Computed values

When the Sr$_\text{Hf}$-Sr$_\text{Hf}$ associate in monoclinic HfO$_{2}$ (P2$_{1}$/c, no. 14) is calculated with HSE06 (remark: the host may rearrange around Sr_Hf–Sr_Hf(-2)), the net magnetic moment of the defect with charge -2 is 0 μ_B.
We ran HSE06 on the N$_\text{i}$-Zr$_\text{Al}$ associate in aluminum nitride (AlN) (remark: another spin is within 0.1 eV) and found that its net magnetic moment of the defect with charge +2 is 2 μ_B.